At the GGA-PBEsol level, YSc$_2$InN$_4$ [P4mm] (-1.5% (001) biaxial strain) shows a strain energy of 6.202 meV atom⁻¹ and a mean in-plane stress (negative in compression) of -5.346 GPa.
According to rigid-ion Morse (force field), Mg$_4$SnSiO$_8$ [F-43m] has a volume per atom of 10.8 A^3/atom.